Computed values

Na on Mg's site in MgO in Fm-3m (charge 0, spin 1/2, about Cs symmetry, nucleus: Mg with 6 O at 2.02 to 2.13 Å, 2.13 Å from the atom with the most spin) was studied in DD-PBE0 on HSE06 geometries (remark: HSE06, which gave the structure, may spread the hole too far; its structure isn't quite that of the measured centre; the isotropic part lacks core polarization), where its isotropic hyperfine constant a(²⁵Mg) equals 7.90 MHz and its anisotropic ²⁵Mg hyperfine coupling constant b (A∥ = a + 2b) equals -0.91 MHz.